First-principles data

amorphous In-Ga mixed oxide with a molar In-to-Ga ratio of 1:1, O atom (bonded to 2 In and 1 Ga; 3.92 Å from the defect) at an O vacancy (charge +2; the missing O was bonded to 1 In and 2 Ga; nearest metals Ga at 1.9 Å, Ga at 2.1 Å, In at 2.4 Å, In at 3.4 Å and In at 3.6 Å)
functional: LAK on r2SCAN geometries
remark: such values missed their lab check; a learned potential made the glass
¹⁷O quadrupole coupling C_Q (eQV_zz/h): 5.15 MHz

H atom transfer from adsorbed CCHCHCHC to the Si-terminated Mo5Si3(110) surface, leaving CCHCHCC*
functional: r2SCAN+rVV10//rev-vdW-DF2
remark: not checked against measurements
energy change of the surface reaction, each species adsorbed on its own: 0.65 eV

clean m-HfO2(-111), intact adsorbed CF3COOH, adsorbate coverage of 0.76 per nm²
functional: r2SCAN on r2SCAN+rVV10 geometries
remark: at best metastable, as a reacted form is lower; a bond of the surface opens
vacuum level (VL) shift due to the adsorbate, referenced to the adsorbate-free surface: 0.44 eV

interstitial H in amorphous Sn-Zn oxide (Sn:Zn = 1:1), charge -1, as a hydroxyl whose O is bonded to Sn at 2.01 Å, Sn at 2.20 Å, with the next O 1.81 Å from H
functional: DFT-r2SCAN
remark: a learned potential made the glass; this method's wavenumbers just missed their lab check
harmonic ν(O-H): 3283 cm^-1
interatomic distance of the O–H bond: 0.990 Å
H Bader charge: 0.65 e

AlNb3 (Pm-3n), atomic site-swapping disorder, long-range order parameter S = 0.75, with 1 fully ordered and 0 fully disordered
functional: DFT-PBEsol
typical Al–Al NN distance: 2.92 Å
typical dNN(Al→Nb): 2.85 Å
typical Nb–Nb NN distance: 2.57 Å

Mo3Al (Pm-3n), free-standing 1.18 nm thick (100) film, 9 atomic layers, both faces Al/Mo-terminated
functional: DFT-r2SCAN
density of states at the Fermi level: 0.699 states/(eV atom)

an O vacancy near the interface of monoclinic HfO2(001) on amorphous SiO2, 6.0 Å into the amorphous SiO2 from interface 1, total charge 0, reaction: Si-Si + HCl → Si-Cl + H-Si
functional: RPBE
remark: one path at one site in one model; the reactants have a lower arrangement; not checked against measurements
energy of the initial state with respect to the neutral site plus free HCl: 1.01 eV

amorphous Ga-Zn mixed oxide with a molar Ga-to-Zn ratio of 2:1, Ga atom (bonded to 4 O; 3.61 Å from the defect) at interstitial H (charge +1; as a hydroxyl; nearest metals Ga at 2.3 Å, Zn at 2.6 Å, Zn at 2.6 Å, Ga at 3.0 Å and Zn at 3.3 Å)
functional: LAK on r2SCAN geometries
remark: such values missed their lab check; a learned potential made the glass
⁷¹Ga quadrupole coupling constant (C_Q): -19.0 MHz

polar orthorhombic (Pca21) HfO2 with Y on 12.5% of the cation sites and compensating vacancies on 3.12% of the O sites, (001) film at 0% biaxial strain, one quasi-random Hf28Y4O62 cell, uniform polarization reversal through the tetragonal structure
functional: DFT (LDA)
remark: not checked against measurements; the tetragonal structure is distorted
barrier height for polarization switching: 34.3 meV per formula unit
energy offset of the reversed-polarization state from the starting state, without dopant migration: 32.5 meV per formula unit
half the switched polarization along c: 38.7 μC cm⁻²

bulk InSb (F-43m) in which 3.12% of the antimony sites are occupied by silicon (impurity density 4.5×10²⁰ cm⁻³), ordered doping with neutral centers, lattice parameters constrained to undoped r2SCAN+rVV10 values, excluding spin-orbit coupling
functional: DFT-r2SCAN
remark: not checked against measurements
VBM position above EF: 0.197 eV
height of the conduction-band minimum (CBM) above the Fermi energy: 0.305 eV

bare Cu(111) surface, Si atom (bonded to 3 H and N, and to 2 Cu of the surface) of intact adsorbed SiH3(NEt2), adsorbate coverage of 1.14 per nm²
functional: r2SCAN on r2SCAN+rVV10 geometries
ground-state QTAIM charge of Si: 2.28 e
Si Bader charge (core-hole state, incl. hole charge): 1.24 e
screening electrons gained by the adsorbate with the core hole (Bader count, which overstates charge transfer): 1.02

chlorine interstitial defect in amorphous In-Ga-Zn oxide of metal composition In:Ga:Zn = 5:1:3, averaged across sites
functional: HSE06 (relaxed in HSE06)
remark: a learned potential made the glass; not checked against measurements; a lower hop is often missed; one hop doesn't show how mobile it is
lowest Cl hopping barrier, q = -1: 1.63 eV

TaBr5* scission to TaBr4* + Br* on Al-terminated Al3Ta (110) precovered by 7.2 Br nm⁻², supercell area of 1.4 nm²
functional: rev-vdW-DF2
remark: this method missed its lab check on clean surfaces' barriers; the surface itself rearranges; the layer has a lower arrangement that the search missed; the layer rearranges into a higher form than its reference, and a lower one may exist; may include a further rebuilding of the surface; only an estimate, as no saddle converged
activation barrier relative to the adsorbed reactant: 0.94 eV

IrCl adsorbed on Al/Ir-terminated IrAl(110) precovered with 3.9 I per nm², 1.02 nm² cell
functional: rev-vdW-DF2
closest Ir(ads)–Al(surf) contact: 2.37 Å
shortest bond from adsorbate Ir to surface Ir: 2.79 Å
closest Cl(ads)–Ir(surf) contact: 2.50 Å
adsorbate Ir–Cl bond length: 2.32 Å

F⁻-mediated splitting of Si(GeH3)(OH)2-GeH3 (SiGe model cluster) at its Si–Ge bond under aqueous conditions, no additional explicit H2O molecules, 1 mol/L etchant, associative route
functional: LC-ωPBE-D3(BJ)/SMD//B3LYP-D4
remark: this method missed its lab check; with so few waters the barrier may be far off; ωB97M-V's barriers for Ge and SiGe are far above those from measured etch rates
Gibbs free energy of activation ΔG‡ at 25 °C for the greatest climb from the reactants or any previously reached minimum: 24.6 kJ mol⁻¹
per-bond log10 TST rate (rate in s⁻¹) for 1 M etchant at T = 25 °C: 8.5

ZnGaInO4 (P2/m), Li-Al pair (Li_Zn–Al_Ga), ordered cations, spin moment of 1 μB in the 0 charge state and 0 μB in the -1 charge state
functional: HISS
remark: the pair isn't bound at some charges; this method missed its lab check
(−1/0) CTL above the VBM: 1.00 eV
(−1/0) CTL below the CBM: 3.04 eV